Task: estimate the HSE06 result for Bi substituting for Se (site 4 of 6) in TeSe3O (P1) (1 in 18) (remark: doubtful: it includes the strain energy of another functional's geometry).
Answer: substitution energy E_sub 1.2 eV

Task: estimate the MS0 result for Ag16Ca6N (Im-3m).
Answer: N(E) within ~0.4 eV of E_F 0.346 states/eV per atom

Q: What does HSE06 give for Ce4S5O3 (P-43m)?
A: The atomic volume is 19 Å³ per atom.

Q: What does rSCAN give for scandium incorporated on the zirconium sublattice in Al2GaZr (P4/mmm) (substitution level 1/8)?
A: The N(E) within ~0.4 eV of E_F is 0.401 states/eV per atom.

Task: estimate the r2SCAN+D3(BJ) result for the (100) surface of InAl4PSb4 (I-4) (19.2 Å film).
Answer: IP 5.2 eV

Q: What does PBEsol give for a neutral native oxygen interstitial in Au2Ba5O8 (I4/mmm) (30 atoms/cell) (remark: doubtful: the moment doesn't fit the electron count, so bands are partly filled on this k-mesh)?
A: The total spin moment m_s of the cell is 1.549 Bohr magnetons and the largest single-site spin moment (m_max) is 0.572 Bohr magnetons.

Task: estimate the PBEsol result for CaAu2Si2 (I4/mmm).
Answer: N(E) within ~0.2 eV of E_F 0.276 states/eV per atom

Task: estimate the PBEsol result for the Pt5Rh6Ta (010) surface (Cmmm) (5.8-Å-thick slab).
Answer: workfunction 5.2 eV

Q: What does HSEsol give for arsenic incorporated on the gallium sublattice in GaN (substitution level 1/18)?
A: The calculated widest gap in the density of states around E_F is 2.102 eV and the calculated E_gap (HOMO-LUMO) is 2.102 eV.
As measured, undoped GaN (2H, P63mc) has a band gap of 3.4 eV.

Q: What does vdW-DF-cx give for the LaMgRhSi2 (100) surface (I-4m2) (4.1-Å-thick slab) (remark: doubtful: it includes the strain energy of another functional's geometry)?
A: The surface energy σ is 1.5 J/m².

Task: estimate the MACE-MPA-0 (machine-learned potential) result for cobalt incorporated on the aluminum sublattice (6-fold site) in Al7Nb6 (R-3m) (substitution level 1/28).
Answer: substitution energy E_sub -0.3 eV

Task: estimate the LDA result for the GeLa3S2 (11-20) surface (P-3m1) (6.4-Å-thick slab).
Answer: N(E) within ~0.2 eV of E_F 0.853 states/eV per atom

Q: What does LDA give for CdHgMg2Se4 (P1)?
A: The calculated widest gap in the density of states around E_F is 0.780 eV and the calculated E_gap (HOMO-LUMO) is 0.780 eV.

Q: What does r2SCAN+D3(BJ) give for a neutral Te-on-Pt antisite (site 5 of 5) in PtSeTe (P3m1) (45-atom cell)?
A: The N(E) within ~0.4 eV of E_F is 0.329 states/eV per atom.

Task: estimate the HSE06 result for the MgZn2Zr (110) surface (Fm-3m) (11.5-Å-thick slab) (remark: doubtful: it includes the strain energy of another functional's geometry).
Answer: surface energy σ 1.2 J/m²

Task: estimate the SG4 result for a neutral gallium-on-lanthanum antisite (6-fold site) in Ga2La5Sn (I4/mcm) (32-atom supercell, referenced to the pure elements) (remark: doubtful: it includes the strain energy of another functional's geometry).
Answer: defect formation enthalpy ΔH_f 0.2 eV